Compound, Symmetry, Case, Theory, Computed smallest direct gap [eV]
Cu2Sc2Se2TeS, #1, in the unit cell of Cu2Al2Se2TeS, HSE06, 2.027